DFT results

crystal  system  theory  remark  energy of adsorption (negative = exothermic) [eV]  change in adsorbate binding energy from the clean surface (positive = weakened, negative = strengthened) [eV]
SiHCl3(ads) on (Ni,Si)-terminated NiSi(111) with CH2CHCH2(ads) already present at 1.7 nm⁻²  surface cell area 1.16 nm²  r2SCAN+rVV10//rev-vdW-DF2  the same calculation in rev-vdW-DF2 missed its lab check on clean surfaces  -0.46  -0.04